Simulation summary

r2SCAN gives an O atom (bonded to 2 Ga and 1 Zn; 3.84 Å from the defect) at an O vacancy holding one H (charge -1; as H on metal; the missing O was bonded to 3 In and 1 Ga; nearest metals In at 1.6 Å, In at 1.8 Å, In at 2.2 Å, Zn at 3.5 Å and Ga at 3.6 Å) in a-InGaZnO4 (remark: not checked against measurements; a learned potential made the glass; metals trap two of the electrons, and in HSE06 such forms are almost never as stable as charge +1; without the cell's charged background, about 0.2 eV higher per unit of positive charge; with the core hole its sign may differ) an O 1s binding energy shift in the initial-state approximation, relative to the O mean in the pristine film of 0.47 eV and a defect-induced initial-state shift in the O 1s binding energy of the same atom of 0.04 eV.
r2SCAN gives an O atom (bonded to 1 Ga and 2 Zn; 3.01 Å from the defect) at interstitial H (charge +1; as a hydroxyl; nearest metals Zn at 2.6 Å, Zn at 2.7 Å, Zn at 2.8 Å, Zn at 3.0 Å and Zn at 3.0 Å) in a-GaZnO (Ga:Zn = 1:5) (remark: not checked against measurements; a learned potential made the glass; includes a lasting rearrangement of the glass; without the cell's charged background, about 0.2 eV higher per unit of positive charge; with the core hole its sign may differ) an O 1s binding energy shift in the initial-state approximation, relative to the O mean in the pristine film of -0.37 eV and a defect-induced initial-state shift in the O 1s binding energy of the same atom of 0.07 eV.
r2SCAN gives an O atom (bonded to 4 Zn; 3.03 Å from the defect) at interstitial H (charge -1; as H on metal; nearest metals Zn at 1.6 Å, Zn at 1.9 Å, Ga at 2.2 Å, Ga at 3.0 Å and Ga at 3.1 Å) in a-GaZnO (Ga:Zn = 1:1) (remark: not checked against measurements; a learned potential made the glass; usually not the lowest form at this charge; without the cell's charged background, about 0.2 eV higher per unit of positive charge; with the core hole its sign may differ) an O 1s binding energy shift in the initial-state approximation, relative to the O mean in the pristine film of -0.06 eV and a defect-induced initial-state shift in the O 1s binding energy of the same atom of -0.02 eV.
r2SCAN predicts that an O atom (of a hydroxyl; neighbours Zn at 2.03 Å (which has 4 O), Zn at 2.17 Å (3 O), In at 2.22 Å (6 O); H at 0.971 Å; 0.97 Å from the defect) at interstitial H (charge -1; as a hydroxyl; nearest metals Zn at 2.3 Å, Zn at 2.4 Å, In at 2.5 Å, Zn at 2.8 Å and Zn at 3.1 Å) in amorphous In-Ga-Zn oxide (In:Ga:Zn = 1:1:2) (remark: not checked against measurements; a learned potential made the glass; metals trap two of the electrons, and in HSE06 such forms are almost never as stable as charge +1; without the cell's charged background, about 0.2 eV higher per unit of positive charge; with the core hole its sign may differ) has an O 1s binding energy shift in the initial-state approximation, relative to the O mean in the pristine film of 0.54 eV and a defect-induced initial-state shift in the O 1s binding energy of the same atom of 0.75 eV.
r2SCAN gives an O atom (neighbours Zn at 1.87 Å (which has 3 O), Zn at 2.00 Å (5 O), Zn at 2.01 Å (4 O), In at 2.26 Å (6 O); 3.16 Å from the defect) at an O vacancy (charge 0; the missing O was bonded to 1 In and 3 Zn; nearest metals Zn at 1.7 Å, Zn at 1.8 Å, In at 2.0 Å, Zn at 2.4 Å and In at 3.3 Å) in a-InZnO (In:Zn = 1:3) (remark: not checked against measurements; a learned potential made the glass; with the core hole its sign may differ) an O 1s binding energy shift in the initial-state approximation, relative to the O mean in the pristine film of 0.11 eV and a defect-induced initial-state shift in the O 1s binding energy of the same atom of 0.24 eV.
r2SCAN predicts that an O atom (bonded to 2 In and 2 Zn; 3.12 Å from the defect) at interstitial H (charge +1; as a hydroxyl; nearest metals In at 2.6 Å, In at 2.7 Å, In at 2.8 Å, Ga at 2.8 Å and In at 2.9 Å) in non-crystalline In–Ga–Zn oxide with [In]:[Ga]:[Zn] = 3:1:2 (remark: not checked against measurements; a learned potential made the glass; without the cell's charged background, about 0.2 eV higher per unit of positive charge; with the core hole its sign may differ) has an O 1s binding energy shift in the initial-state approximation, relative to the O mean in the pristine film of 0.14 eV and a defect-induced initial-state shift in the O 1s binding energy of the same atom of 0.17 eV.
r2SCAN predicts that an O atom (bonded to 2 In and 1 Ga; 3.03 Å from the defect) at interstitial H (charge -1; as a hydroxyl; nearest metals In at 2.6 Å, In at 2.6 Å, In at 3.2 Å, Ga at 3.3 Å and Zn at 3.7 Å) in non-crystalline In–Ga–Zn oxide with [In]:[Ga]:[Zn] = 3:1:1 (remark: not checked against measurements; a learned potential made the glass; metals trap two of the electrons, and in HSE06 such forms are almost never as stable as charge +1; without the cell's charged background, about 0.2 eV higher per unit of positive charge; with the core hole its sign may differ) has an O 1s binding energy shift in the initial-state approximation, relative to the O mean in the pristine film of -0.29 eV and a defect-induced initial-state shift in the O 1s binding energy of the same atom of -0.43 eV.
r2SCAN gives an O atom (bonded to 4 In; 3.96 Å from the defect) at an O vacancy holding one H (charge -1; as H on metal; the missing O was bonded to 3 In; nearest metals In at 2.1 Å, In at 2.1 Å, In at 3.1 Å, In at 3.6 Å and Ga at 3.7 Å) in amorphous In-Ga-Zn oxide (In:Ga:Zn = 10:1:1) (remark: not checked against measurements; a learned potential made the glass; it may ionize in a larger cell; metals trap two of the electrons, and in HSE06 such forms are almost never as stable as charge +1; includes a lasting rearrangement of the glass; without the cell's charged background, about 0.2 eV higher per unit of positive charge; with the core hole its sign may differ) an O 1s binding energy shift in the initial-state approximation, relative to the O mean in the pristine film of -0.07 eV and a defect-induced initial-state shift in the O 1s binding energy of the same atom of -0.10 eV.